Calculated properties

polar dissociation of an isolated TiClBr2 molecule to TiBr2⁺ and Cl⁻ by electron impact / CCSD(T)//ωB97X-D3(BJ) (remark: not checked against measurements) / thermochemical onset at 0 K: 8.98 eV
the gas-phase dissociative electron attachment e⁻ + PtBr2(CO)2 → PtBr2(CO)⁻ + CO / B2GP-PLYP-D3(BJ)//ωB97X-D3(BJ) (remark: not checked against measurements) / thermochemical onset at 0 K: -1.38 eV
gas-phase dissociative electron attachment e⁻ + PPhCl2 → PPhCl⁻ + Cl / B2GP-PLYP-D3(BJ)//ωB97X-D3(BJ) (remark: not checked against measurements) / thermochemical onset at 0 K: 1.60 eV
GaO⁺ formation from gas-phase Ga(O)H (e⁻ + Ga(O)H → GaO⁺ + H + 2e⁻) / PBE0-D3(BJ)//ωB97X-D3(BJ) (remark: not checked against measurements) / thermochemical onset at 0 K: 12.63 eV